DFT results

compound  case  method  remark  (-1/-3) charge transition level above the VBM of amorphous Si₃N₄ [eV]
extra N atom at an interstitial site near the SiO₂/Si₃N₄ interface  depth 1.1 Å in amorphous SiO₂ measured from interface 2, bonds to 1 N and 1 Si in the +1 charge state and to 3 Si in the -3 state  r2SCAN  one site in one model; includes a wider rearrangement of the stack; the defect moves or rebonds away from this site; not converged with the cell's size; an unsure charge correction; the same calculation in HSE06 missed its lab check  2.05